Cu₄Ga₃ [R3m, rhombohedral]
functional: r2SCAN meta-GGA
magnetic moment: 0.00 μB/atom